First-principles data

Mg3CdO4 (Pmmm), +1.5% uniaxial strain along [100] by DFT (r2SCAN) → lowest zone-center optical phonon frequency (negative if imaginary) 114.3 cm^-1, average high-frequency dielectric constant 3.583, directionally averaged long-wavelength refractive index 1.893
InAl4P3As2 (Imm2), -2.4% biaxial strain in the (001) plane by DFT-PBEsol → lowest zone-center optical phonon frequency (negative if imaginary) 59.81 cm^-1